Compound & Method & Magnetic moment [μB per atom] & observed \\
\hline
Heusler Fe$_{2}$MnSi & DFT (r2SCAN) & 0.00 & saturation moment per atom = 0.6 μB (L2_1, 5 K, bulk, prepared at 900 C) \\